Calculated properties

formula & system & theory & remark & binding energy relative to interstitial H 4.7 Å into amorphous InGaZnO₄, bound positive, Fermi level at the amorphous InGaZnO₄ valence band edge [eV] & E_b (positive if bound) vs. interstitial H 4.7 Å into amorphous InGaZnO₄, E_F at mid-gap of amorphous InGaZnO₄ [eV] & binding energy (positive if bound) relative to interstitial H 4.7 Å into the amorphous InGaZnO₄, Fermi level at the CBM of amorphous InGaZnO₄ [eV] \\
\hline
Al_Ga with added H near the a-Al₂O₃/a-InGaZnO₄ interface & within non-crystalline InGaZnO₄, 0.4 Å from interface no. 1 & r²SCAN & one site in one model; includes a wider rearrangement of the stack; not checked against measurements & 0.21 & 0.21 & 0.21 \\